Calculated properties

compound; space group; functional; bulk modulus [GPa]
tetragonal MoReO₆; P4/nmm; SevenNet-l3i5 (machine-learned potential); 134